PBE+D3(BJ) predicts that wurtzite ZnSe (space group P63mc) (+1.5% biaxial strain in the (0001) plane) has an energy relative to the unstrained cell of 3.919 meV/atom and a mean in-plane stress, positive in tension of 1.836 GPa.

DFT-PBE predicts that ordered Sn$_{0.4}$Si$_{0.1}$Ge$_{0.5}$ (space group Imm2, orthorhombic) has a volume of 28.4 Å³/atom.